DFT results

[r²SCAN] LaSn2 (Cmmm): one-dimensional r.m.s. amplitude of vibration of lanthanum atoms at 0 K = 0.036 Å, one-dimensional r.m.s. amplitude of vibration of tin atoms at 0 K = 0.043 Å